Simulation summary

crystal & space group & system & functional & remark & result & observed \\
\hline
rhombohedral Co3 Fe3 Mn1 & R3m & - & r2SCAN & doubtful & mean atomic volume 12 Å^3/atom & - \\
monoclinic Co2 Ge2 La2 N1(010) & C2/m & 9.8 Å film & PBEsol & - & work function Φ 3.6 eV & - \\
Sr2Cu & - & (110) film, about 8 Å thick, with Mg for the outermost Cu & EV93 & - & work function Φ 2.7 eV & - \\
tetragonal Ge7 Ir5 & I4mm & Ru substituting for Ir (RuIr) (5-fold site), 1 in 15 & PET-OMat-S (machine-learned potential) & - & substitutional energy 0.2 eV & - \\
monoclinic ordered AlAs$_{0.75}$Sb$_{0.25}$ & Cm & S substituting for As (SAs) (site 4 of 4), 16.7% S & r2SCAN & - & length of lattice vector a 13.34 Å; b-axis lattice constant 8.112 Å; unit-cell edge length c 9.822 Å; mean distance between the dopant and its 4 nearest neighbours 2.493 Å; ΔV$_{atom}$/V$_{atom}$ -0.703 % & - \\
rhombohedral N8 Sc3 Zr5 & R-3m & - & PBEsol & - & DOS near E$_F$ (about ±0.4 eV) 0.268 states/eV per atom & - \\
rhombohedral Pb2 Se1 Sn2 Te3(10-10) & R-3m & 6.4 Å film & HSE06 & - & calculated lowest direct bandgap 0.532 eV & - \\
orthorhombic Pt1 Rh1 Y1 & Imma & neutral missing Pt atom (VPt), 36-atom cell, from the pure elements & PBEsol & doubtful: it relaxed to a cell whose proportions differ from the given one's by over 8% & formation enthalpy 3.0 eV & - \\
tetragonal Au2 Ni1(110) & I4/mmm & 10.0 Å film & LDA & doubtful: it includes the strain energy of another functional's geometry & surface energy per unit area 1.8 J/m^2 & - \\
1T-platinum ditelluride & - & Fe substituting for Pt (FePt), 1 in 9 & PBEsol & - & DOS near E$_F$ (about ±0.4 eV) 0.390 states/eV per atom & - \\
tetragonal Ca3 Y1(101) & P4/nmm & 11.1 Å film & r2SCAN & - & mean nearest-neighbour distance 3.663 Å; slab thickness between the outermost nuclei 10.25 Å; smallest interatomic separation 3.371 Å & - \\
orthorhombic Ag2 Sn1 Te3(010) & Fdd2 & 6.8 Å film & HISS & doubtful: the gap is so narrow that the bands may be crossed or inverted & calculated energy gap 0.1 eV & bulk Ag2 Sn1 Te3 (phase not stated): band gap = 0.08 eV (electrical) \\
calcium titanate-type magnesium aluminate & - & P substituting for O (PO) (next to 2 Al and 2 Mg), 1 in 40 & LDA & doubtful: it includes the strain energy of another functional's geometry & substitutional energy 10.5 eV & - \\
Cd3SnSe4 & I-42m & (100) surface, 6.2 Å film & HSE06 & - & valence band maximum below the vacuum level 6.3 eV & - \\
Tl5BiSe4 & C2/m & (100) surface, 8.4 Å film & HSE06 & - & surface energy per unit area 0.1 J/m^2 & - \\
breyite (calcium metasilicate) & - & Bi substituting for Si (BiSi) (site 1 of 3), 1 in 6 & HSE06 & - & substitutional energy 8.3 eV & - \\
YO2 & C2/m & (010) surface, 5.6 Å film & vdW-DF2 & doubtful: it includes the strain energy of another functional's geometry & surface energy per unit area 1.5 J/m^2 & - \\
trigonal Pb2 Se5 Sn4 Te1 & P3m1 & neutral missing Se atom (VSe) (site 4 of 5), 36-atom cell & LDA & doubtful: the cells may differ in a second way, such as a distortion that only some of them made, so their differences needn't come from the stated change & calculated energy gap between occupied and unoccupied states 0.170 eV & - \\
Ti2PdZn & I4/mmm & (100) surface, 5.8 Å film & r2SCAN & - & work function Φ 4.0 eV & - \\
orthorhombic Hf1 Mo1 N8 Nb6 & Pmm2 & - & r2SCAN+SOC & - & DOS near E$_F$ (about ±0.4 eV) 0.239 states/eV per atom & - \\
hexagonal Bi1 N2 S1 Ti4 & P-6m2 & - & r2SCAN & - & formation energy -1.4 eV atom⁻¹ & - \\
monoclinic Cd3 S5 Se3 Zn5 & Cm & neutral missing Zn atom (VZn) (site 4 of 5), 32-atom cell, from the pure elements & PBEsol & - & formation enthalpy 3.8 eV & - \\
Y2HfZrN4 & P2/m & - & r2SCAN & - & DOS near E$_F$ (about ±0.4 eV) 0.223 states/eV per atom & - \\
hexagonal Al1 C1 Mo1 Nb1 & P6$_3$mc & - & r2SCAN+rVV10 & - & DOS near E$_F$ (about ±0.4 eV) 0.428 states/eV per atom & - \\